DFT results

An I atom (in H2IO3Si; bonded to Si; accepting an H bond from O) of the adsorbed product of the step O-SiH2I* + O3 → O-SiHI(OOOH)* (earlier: SiH2I2 binds at O-H and loses I as HI) on α-cristobalite SiO2(101) with 4.9 Q³ silanols/nm² (coverage 0.61 per nm²) was studied in r2SCAN ΔSCF on r2SCAN+rVV10 geometries (remark: not checked against measurements; the product may have lower forms), where its core-level I 3d5/2 binding-energy shift (relative to I bonded to Si in gaseous SiH2I2) equals -0.13 eV, its initial-state part of the I 3d5/2 shift (relative to I bonded to Si in gaseous SiH2I2) equals 0.38 eV and its final-state (screening) part of the I 3d5/2 shift (relative to I bonded to Si in gaseous SiH2I2) equals -0.51 eV.